DFT results

Calculations on ScHfN2 in R-3m, rhombohedral with Eliashberg theory (on r²SCAN's linear response, with PBEsol's spin-orbit correction) yield a product of λ and the phonons' mean square energy in r2SCAN, with any correction for spin-orbit coupling of 979 meV² and a logarithmic mean energy of the phonons that couple in r2SCAN, with any correction for spin-orbit coupling of 37.6 meV.

With the bands' velocities (r²SCAN, with PBEsol's spin-orbit correction), we obtain for W3Si2 in I4/mmm, tetragonal (spin-orbit: if heavy) a plasma energy in r2SCAN, with any correction for spin-orbit coupling of 2.95 eV.

With r²SCAN+rVV10, we obtain for CsLiBe2I4Br2 in P1, triclinic a formation energy of -1.17 eV per atom.

Calculations on LiZnInAsP in Pmm2 with hybrid DFT (HSE06) yield an assured complexity factor of the electrons in HSE06 of 0.9, an assured density-of-states mass of the electrons in HSE06 of 0.09 mₑ, a least vertical distance from the electrons' band to the next, near its edge, in HSE06, up to 5 eV of 0.61 eV and a mean mass of the heavier carrier in HSE06 of 0.30 mₑ.

Calculations on VB3 in R-3m, rhombohedral with DFT (r2SCAN) yield a volume of 8.4 Å³ per atom.

With DD-r²SCANH with spin-orbit coupling, we obtain for BeAlAsTe in Pmm2, orthorhombic an excess of the least direct gap over the band gap by DD-r2SCANH of 0.49 eV.

With hybrid DFT (HSE06), we obtain for LTT Nd2NiO4 a highest vibration at Γ, without the longitudinal shift, in HSE06 of 709 cm⁻¹, a scattering efficiency of the strongest Raman line above 50 cm⁻¹ in HSE06 of 90.6 10⁻⁹ per cm and steradian, a scattering efficiency of all the Raman lines above 50 cm⁻¹, longitudinal ones aside, in HSE06 of 387.5 10⁻⁹ per cm and steradian and a share of the strongest Raman line in the spectrum's area, in HSE06 of 23 %.

Calculations on LiLa2O3 in Immm, orthorhombic with DFT (PBEsol) yield a formation energy of -2.89 eV per atom.

With DFT (PBEsol), we obtain for Sc6C2O2N in C2/m, monoclinic a formation energy of -1.86 eV per atom.

Calculations on CuFe2InSe4 in I-42m with hybrid DFT (HSE06) yield a calculated least direct gap of 2.08 eV.

With hybrid DFT (HSE06), we obtain for Cs3BaBiZrTe3 in P2_1/c, monoclinic a calculated least direct gap of 1.86 eV.

Calculations on gadolinium aluminate perovskite (temperature: 300) with Boltzmann equation in the hybrid HSE06 (remark: without scattering by spins) yield a mean lattice thermal conductivity at 300 K by the Boltzmann equation in HSE06 of 10.10 W/(m K), a lattice thermal conductivity in its worst direction at 300 K by the Boltzmann equation in HSE06 of 8.76 W/(m K) and a ratio of the best direction's lattice thermal conductivity to the worst's at 300 K by the Boltzmann equation in HSE06 of 1.24.